Calculated properties

When an O atom (bonded to 2 In and 2 Zn at 2.00 to 2.18 Å) in amorphous InGaZnO4 cooled from the melt at 270 K/ps (no defects, quench #5) is calculated with r2SCAN with semicore states (remark: such values missed their lab check; a learned potential made the glass), the quadrupole coupling C_Q of ¹⁷O is 1.72 MHz.